DFT results

| Compound | Space group | System | Theory | Remark | Result |
|---|---|---|---|---|---|
| wurtzite Al$_{0.67}$Sc$_{0.33}$N with substitutional Ca on 6.25% of cations, charge-compensated by N vacancies on 2.08% of the N sublattice | - | stress-free, one quasi-random Al29Sc16Ca3N47 cell, single domain | r2SCAN+rVV10 | not checked against measurements | elastic constant C11 261 GPa; elastic constant C12 136 GPa; elastic constant C13 122 GPa; elastic constant C33 201 GPa; elastic constant C44 93 GPa |
| (0001)-oriented wurtzite-phase ZnO, surface-hydroxylated to 5.6 bridging OH groups/nm² | - | surface O atom (bonded to Zn, and to Zr of the adsorbate; accepting an H bond from O; 0.5 Å above the adsorbate-free surface's top heavy atom) beside the adsorbed product of the step O-H* + Zr(NMe2)4 → O-Zr(NMe2)3* + HNMe2, coverage 0.92 per nm² | r2SCAN ΔSCF on r2SCAN+rVV10 geometries | its lab check passed, but had no case like this; the slab has an unscreened polarization field; the slab's own field lowers the top's lines by roughly 0.2 eV against the substrate's; the product may have lower forms | core-level O 1s binding energy (from the vacuum level of the adsorbate-free surface, calibrated to one measured line) 532.54 eV; core-level O 1s binding-energy shift (relative to the substrate's own line) -0.74 eV; initial-state part of the O 1s shift (relative to the substrate's own line) -0.82 eV |
| densified non-crystalline SiO$_2$ | - | reaction Si-O + H2O → Si-OH + H-O of one molecule with one Si-O bond, at one 1.63 Å bond picked as typical, with the attacked Si bonded to 4 O, and the leaving O to 2 Si at an angle of 131° to the bond | rev-vdW-DF2 on r2SCAN+rVV10 geometries | not checked against measurements; the glass is a bond-switching model; other bonds change too | energy of the molecule beside the bond before it reacts (relative to the free gas and the empty glass) -0.04 eV |
| the gas-phase ion-pair formation e⁻ + WH4 → WH3⁺ (rearranged) + H⁻ + e⁻ | - | - | ωB97M-V//ωB97X-D3(BJ) | not checked against measurements; a ground state's spin is unsure | thermochemical threshold energy at 0 K 10.81 eV |
| half-Heusler MgPdSb | - | - | LAK | not checked against measurements | product ρλ of resistivity and mean free path (constant mean free path) 11.4 ×10⁻¹⁶ Ω m² |
| antipolar Pbca phase of HfO$_2$ with In and Ta substituted on 3.12% and 3.12% of the cation sites, respectively | - | stress-free, one quasi-random Hf30InTaO64 cell | r2SCAN+rVV10 | - | volume per cation site 32.86 Å³ |
| monoclinic hafnium oxide | P2$_1$/c | sulfur-for-oxygen substitution, on the O site with 3 Hf neighbours at a mean 2.08 Å, net spin 1 μB at charge +1 and 0 μB at charge 0 | HISS | it has rearranged away from the named sites; one charge is never the lowest (negative U); the host also self-traps holes; such barriers missed their lab check, and real ones can be far lower | classical capture barrier from the configuration-coordinate curves (hole capture at charge 0) 0.35 eV; Marcus capture barrier (hole capture at charge 0) 0.08 eV |
| Hf$_{0.5}$Zr$_{0.5}$O$_2$ in the tetragonal P42/nmc phase with 18.8% cerium substitution on the cation sublattice | - | stress-free, one quasi-random Hf13Zr13Ce6O64 cell | HSE06 on r2SCAN+rVV10 geometries | not checked against measurements; the tetragonal cell is distorted, and is tetragonal only on average | highest filled level relative to the polar Pca21 phase's (aligned at the anions) -0.08 eV; lowest empty level relative to the polar Pca21 phase's (aligned at the anions) -0.06 eV |